DFT results

Au [Fm-3m], substitutional La on the Au site at the (111) intrinsic stacking fault, ΔE = E(site) − E(bulk site)
functional: RPBE on rescaled r²SCAN geometries (VASP)
remark: not checked against measurements
E_site at d = 1.2 Å from the fault center (hexagonal layer): -0.105 eV
site energy at 3.6 Å from the fault center (cubic stacking): -0.047 eV